{"formula": "clean copper (111) surface", "case": "reaction Mo(PhEt)2 → MoC8H10* + C8H10* (Mo(PhEt)2 = bis(ethylbenzene)molybdenum), 1.48 nm² surface unit cell, gas-phase pressure of 10 Pa", "xc": "transition-state theory on optB88-vdW//r²SCAN+rVV10", "remark": "r2SCAN+rVV10 missed its lab check on sticking probabilities; crowded by its periodic images; the adsorbed molecule is an ion; the path was followed in a higher electronic state; the saddle may be that of another motion; with estimated vibrations", "Arrhenius parameter E_a for the rate constant from the adsorbed state at 250 °C [eV]": 1.52, "log10[k(250 °C)/s⁻¹] for the adsorbed precursor state reacting": -1.8}
{"formula": "amorphous HfO₂ slab terminated by 6.7 F per nm²", "case": "reaction F* + HfCp(NMe2)3 → NMe2* + Hf(C5H5)F(NMe2)2 (HfCp(NMe2)3 = (cyclopentadienyl)tris(dimethylamido)hafnium), 1.19 nm² surface unit cell, gas-phase pressure of 10 Pa", "xc": "transition-state theory on optB88-vdW//r²SCAN+rVV10", "remark": "r2SCAN+rVV10 missed its lab check on sticking probabilities; one patch of a glass that a learned potential made; the saddle may be that of another motion; the slab has a lower form", "Arrhenius parameter E_a for the rate constant from the adsorbed state at 250 °C [eV]": 0.84, "log10[k(250 °C)/s⁻¹] for the adsorbed precursor state reacting": 7.0, "log k_b (base 10, backward reaction, s⁻¹) at 250 °C": 8.4, "log10 of the reaction probability per surface collision at 250 °C": 0.0}
{"formula": "bare W(110)", "case": "reaction SiH3(NiPr2) → SiH2(NiPr2)* + H* (SiH3(NiPr2) = (diisopropylamino)silane) at a full inhibitor layer of aniline (bound by aniline → C6H6N* + ½ H2; 2.7 per nm²), 1.48 nm² cell, gas at 10 Pa", "xc": "transition-state theory on optB88-vdW//r²SCAN+rVV10", "remark": "not checked against measurements; a higher saddle may lie on the way; an unconfirmed saddle; with estimated vibrations", "Arrhenius parameter E_a for the rate constant from the adsorbed state at 250 °C [eV]": 0.43, "log10[k(250 °C)/s⁻¹] for the adsorbed precursor state reacting": 8.9, "log k_b (base 10, backward reaction, s⁻¹) at 250 °C": 10.4, "log10 of the reaction probability per surface collision at 250 °C": 0.0}
{"formula": "amorphous SiO2 with 4.1 OH per nm²", "case": "reaction C4H7O2* + H2 → nPrCOOH + H* at a full inhibitor layer of butanoic acid (bound by nPrCOOH + OH* → C4H7O2* + H2O; 3.4 per nm²), 1.45 nm² cell, gas at 10 Pa", "xc": "transition-state theory on optB88-vdW//r²SCAN+rVV10", "remark": "r2SCAN+rVV10 missed its lab check on layers' densities and losses; a lower path may exist; one patch of a glass that a learned potential made; the saddle covers only part of the step; the slab has a lower form", "Arrhenius parameter E_a for the rate constant from the adsorbed state at 250 °C [eV]": 1.62, "log10[k(250 °C)/s⁻¹] for the adsorbed precursor state reacting": -5.9, "log k_b (base 10, backward reaction, s⁻¹) at 250 °C": 4.4, "log10 of the reaction probability per surface collision at 250 °C": -17.9}
{"formula": "pristine (100) surface of TiN", "case": "reaction Mo(CO)6 → Mo(CO)5* + CO* at a full inhibitor layer of 1-hexyne (bound by BuCCH → C6H9* + ½ H2; 5.6 per nm²), 1.78 nm² surface unit cell, gas-phase pressure of 10 Pa", "xc": "transition-state theory on optB88-vdW//r²SCAN+rVV10", "remark": "not checked against measurements; from a constrained structure, not a true saddle; its electronic state is in doubt; the inhibitors move aside, over an unknown barrier; with estimated vibrations", "Arrhenius parameter E_a for the rate constant from the adsorbed state at 250 °C [eV]": 4.19, "log10[k(250 °C)/s⁻¹] for the adsorbed precursor state reacting": -29.8}
{"formula": "bare Ru(0001)", "case": "reaction HfCp2Me2 → C12H15Hf* + H* (by C-H scission; HfCp2Me2 = bis(cyclopentadienyl)dimethylhafnium) at a full inhibitor layer of trimethoxy(propyl)silane (bound by Si(nPr)(OMe)3 → SiC6H15O3* + ½ H2; 1.9 per nm²), less one molecule per cell,, 1.57 nm² cell, gas at 10 Pa", "xc": "transition-state theory on rev-vdW-DF2//r²SCAN+rVV10", "remark": "not checked against measurements; with estimated vibrations", "Arrhenius parameter E_a for the rate constant from the adsorbed state at 250 °C [eV]": 0.48, "log10[k(250 °C)/s⁻¹] for the adsorbed precursor state reacting": 8.5, "log k_b (base 10, backward reaction, s⁻¹) at 250 °C": 4.5, "log10 of the reaction probability per surface collision at 250 °C": 0.0}